Q: What does HSE06 give for the (110) surface of KBr3 (P-1) (10.9 Å film)?
A: The E_vac − E_VBM is 7.16 eV.

Task: estimate the r2SCAN result for the (100) surface of MgGa2SiN4 (I-42m) (6.8 Å film).
Answer: E_vac − E_VBM 6.01 eV

Task: estimate the LDA result for a 2D sheet of monoclinic Sb6SSe3Te5 (Cm, No. 8) (1-layer slab) (remark: doubtful).
Answer: E_vac − E_VBM 5.32 eV

Q: What does HSE06 give for a (100) slab of orthorhombic ordered Cd0.25Zn0.75S (Pmn21, No. 31) (film thickness 9.6 Å)?
A: The E_vac − E_VBM is 6.73 eV.

Task: estimate the HSE06 result for a (010) slab of monoclinic wolframite scandium niobate (film thickness 17.0 Å).
Answer: E_vac − E_VBM 8.02 eV

Task: estimate the rev-vdW-DF2 result for a (001) slab of NaCl-type silver fluoride (film thickness 4.9 Å).
Answer: E_vac − E_VBM 6.05 eV

Task: estimate the SCAN result for the (010) surface of Sr2CaP4 (Fdd2) (4.3 Å film).
Answer: E_vac − E_VBM 3.26 eV

Task: estimate the PBEsol result for a (110) slab of tetragonal ordered TlBr0.8I0.2 (I4/mmm, No. 139) (film thickness 6.6 Å).
Answer: E_vac − E_VBM 5.10 eV

Task: estimate the HSE06 result for a (11-20) slab of hexagonal Sc4C2SSe (P-6m2, No. 187) (film thickness 6.9 Å).
Answer: E_vac − E_VBM 4.62 eV

Task: estimate the r2SCAN result for a (10-10) slab of rhombohedral AuAg3Se2 (R32, No. 155) (film thickness 8.4 Å).
Answer: E_vac − E_VBM 5.53 eV

Task: estimate the LDA result for a (101) slab of tetragonal Ge2Si (I41/amd, No. 141) (film thickness: 3.9 Å, termination: H).
Answer: E_vac − E_VBM 5.04 eV

Q: What does HSE06 give for the (010) surface of Hg3S2Se (Cmc21) (7.3 Å film)?
A: The E_vac − E_VBM is 6.04 eV.

Task: estimate the r2SCAN+D4 result for the (11-20) surface of KInO2 (P63/mmc) (6.6 Å film).
Answer: E_vac − E_VBM 4.51 eV

Task: estimate the LDA result for a sheet of ZrICl (C2/m) (2 layers).
Answer: E_vac − E_VBM 4.13 eV

Task: estimate the r2SCAN+D3(BJ) result for a 2D sheet of rhombohedral AcFBrI (R3m, No. 160) (number of layers: 3) (remark: doubtful).
Answer: E_vac − E_VBM 6.75 eV

Q: What does HISS+SOC give for a (010) slab of monoclinic Al3In2P3As2 (Cm, No. 8) (film thickness 6.1 Å)?
A: The E_vac − E_VBM is 6.08 eV.

Task: estimate the r2SCAN result for a (11-20) slab of hexagonal CuAuBa2As2 (P-6m2, No. 187) (film thickness 4.4 Å).
Answer: E_vac − E_VBM 3.09 eV

Task: estimate the HSE12s result for a (100) slab of monoclinic ordered RbCl0.8I0.2 (C2/m, No. 12) (film thickness 20.5 Å).
Answer: E_vac − E_VBM 4.94 eV

Task: estimate the LDA result for the (100) surface of RbBaBr3 (Pmmn) (12.2 Å film).
Answer: E_vac − E_VBM 5.69 eV

Task: estimate the PBEsol result for a film, in (001) orientation, of NbRhO4 (roughly 13 angstroms thick, using the ordered phase's crystallographic axes, outermost oxygen atoms replaced by sulfur).
Answer: E_vac − E_VBM 5.83 eV

Q: What does rMS-RPBEl give for a (11-20) slab of rhombohedral Al2In3N2P3 (R3m, No. 160) (film thickness 3.8 Å)?
A: The E_vac − E_VBM is 5.49 eV.

Task: estimate the HSE06 result for a (001) slab of orthorhombic AgCsSe4 (P212121, No. 19) (film thickness 13.9 Å).
Answer: E_vac − E_VBM 4.47 eV

Task: estimate the PBEsol result for a (100) slab of tetragonal ThLa2CaN4 (I4/mmm, No. 139) (film thickness 10.2 Å).
Answer: E_vac − E_VBM 2.75 eV

Q: What does r2SCAN give for a 2D sheet of monoclinic ordered PtS0.5Se1.5 (Cm, No. 8) (number of layers: 2) (remark: doubtful)?
A: The E_vac − E_VBM is 5.63 eV.